Computed values

DFT-PBEsol predicts that Mo substituting for Si at the Σ11 (113)[1-10] symmetric tilt grain boundary in fluorite CoSi2 (one solute atom per 0.94 nm²) (remark: not checked against measurements) has a min E<sub>seg</sub> vs. substitutional solute in bulk CoSi<sub>2</sub> (E<sub>seg</sub> < 0: segregation favored) of -0.24 eV.
DFT-PBEsol gives Cl substituting for Si at the coincidence interface of Si-terminated CoSi2(111) with bcc Ta(110) (1.22 nm² of interface per solute atom, supercell with 5:8 surface cells, rotation angle 24.7°, in-plane strains in Ta of 0.5% and -1.5%) (remark: not checked against measurements; an idealized interface, with no sites tried inside the Ta) a min E<sub>seg</sub> vs. substitutional solute in bulk CoSi<sub>2</sub> (E<sub>seg</sub> < 0: segregation favored) of -0.92 eV.
DFT-r2SCAN gives B substituting for Si at the coincidence interface of Si-terminated CoSi2(111) with β-Si3N4(0001) (substituting on the most compressed Si site, one solute atom per 0.49 nm², matched at 4:1 surface cells, rotated by 0°, Si3N4 strained by -1.2% and -1.2%) (remark: not checked against measurements; an idealized interface, with no sites tried inside the Si3N4) a segregation energy relative to a substitutional site in bulk CoSi<sub>2</sub> (negative = favorable segregation) of -0.94 eV.
DFT-r2SCAN gives P substituting for Co at the coincidence interface of Si-terminated CoSi2(111) with Ta-terminated WC-type TaN(0001) (substitutional on Co (1.0 Å from the interface plane, one solute per 0.86 nm²), 7:12 commensurate cells, misorientation 10.9°, TaN strains -2.2% and -2.2%) (remark: not checked against measurements; an idealized interface, with no sites tried inside the TaN) a segregation energy relative to a substitutional site in bulk CoSi<sub>2</sub> (negative = favorable segregation) of 0.77 eV.
DFT-r2SCAN gives Al substituting for Co at the coincidence interface of Si-terminated CoSi2(111) with Ti(0001) (0.86 nm² of interface per solute atom, supercell with 7:12 surface cells, rotation angle 10.9°, in-plane strains in Ti of -2.2% and -2.2%) (remark: not checked against measurements; an idealized interface, with no sites tried inside the Ti; the partner has distorted; the host has moments that may be an artifact; the interface was relaxed in a higher electronic state) a min E<sub>seg</sub> vs. substitutional solute in bulk CoSi<sub>2</sub> (E<sub>seg</sub> < 0: segregation favored) of -0.46 eV.
DFT-r2SCAN gives S on the Si site at the Si-terminated CoSi<sub>2</sub>(111)/Si-terminated 3C-SiC(111) coincidence interface (substituting at the Si site of greatest compression, areal density one solute per 1.10 nm², 9:13 cell matching, rotation angle 13.9°, SiC in-plane strains of 1.5% and 1.5%) (remark: not checked against measurements; an idealized interface, with no sites tried inside the SiC) a segregation energy relative to a substitutional site in bulk CoSi<sub>2</sub> (negative = favorable segregation) of 0.34 eV.
RPBE predicts that S substituting for Si at the coincidence interface of Si-terminated CoSi2(111) with Ru(0001) (one solute atom per 0.86 nm², matched at 7:13 surface cells, rotated by 5.2°, Ru strained by 2% and 2%) (remark: not checked against measurements; an idealized interface, with no sites tried inside the Ru) has a min E<sub>seg</sub> vs. substitutional solute in bulk CoSi<sub>2</sub> (E<sub>seg</sub> < 0: segregation favored) of -0.50 eV.